Computed values

a-HfO2 with a surface OH coverage of 6.7 per nm², reaction C4H7O2* + H* → C3H8 + CO2* at a full inhibitor layer of butanoic acid (bound by nPrCOOH + OH* → C4H7O2* + H2O; 5.0 per nm²), 1.19 nm² cell / transition-state theory on rev-vdW-DF2//r2SCAN+rVV10 (remark: r2SCAN+rVV10 missed its lab check on layers' densities and losses; one patch of a glass that a learned potential made; with estimated vibrations) / log10(k_f/s⁻¹) at 250 °C: -14.3